Computed values

amorphous Al₂O₃ surface at a coverage of 7.2 F atoms per nm², O atom (bonded to C, and to Al of the surface) of intact adsorbed acetylacetone (enol), adsorption density 0.90 nm⁻² / PBEsol ΔSCF on r2SCAN+rVV10 geometries (remark: its lab check passed, but had no case like this; one small patch, and a learned potential made the glass; the surface is metastable, as it has a lower form) / O 1s core-electron binding energy (CEBE) from the adsorbate-free substrate's vacuum level on a scale anchored to one measured line 538.57 eV / O 1s core-level shift with respect to the substrate line 0.83 eV
silicon substituting for gallium at the 180-degree domain wall on (213̄0) in wurtzite GaN, IDB* inversion domain boundary, kinks every 2½ unit cells, wall step by motion of these kinks, defect charge +1, 1 defect per 87 Å² of wall / r2SCAN on r2SCAN+rVV10 geometries (remark: not checked against measurements) / DW migration barrier, defect-free, same wall area 1.135 eV